[DFT (LDA)] BiIn3Se6 in #11, (0 1 0) surface, film thickness 4.1 Å: valence band maximum below the vacuum level = 5.61 eV